[PBE+D3(BJ)] Si2CGe [P3m1, No. 156], (11-20) slab, 8.7 Å slab (remark: doubtful: the gap is so narrow that the bands may be crossed or inverted): theoretical lowest direct band-gap energy E_dir = 0.315 eV
[DFT (LDA)] scheelite-type HfGeO4, (001) slab, 10.4 Å slab: CBM depth below vacuum = 4.09 eV
[DFT (PBE)] w-BN [P63mc], neutral N vacancy, under +1.5% of biaxial strain in the (0001) plane, 36-atom cell, B-rich (remark: doubtful: it includes the strain energy of another functional's geometry): defect formation energy = 5.45 eV
[DFT (PBE)] PdAu4 [C2/m, No. 12]: D(E) averaged from about 0.2 eV below to about 0.2 eV above E_F = 0.323 states/eV per atom
[r2SCAN+D4] In6Se3Te2S [Cm], sheet, 2 layers: cleaving energy = 0.20 J/m²
[DFT (PBEsol)] SnSiGe2 [I-42d], (110) surface, 4.2 Å film, hydrogen-capped (remark: doubtful: it includes the strain energy of another functional's geometry): E_surf with the bulk solid and H2 molecules as reference states = 0.333 J/m²
[DFT (PBEsol)] Hf3Nb2C5 [R-3m], Sc substituting for Hf (site 1 of 2), 16.7% Sc: D(E) averaged from about 0.4 eV below to about 0.4 eV above E_F = 0.260 states/eV per atom
[DFT (PBE)] MnP-type CrP, (001) slab, 5.9 Å slab: WF = 4.99 eV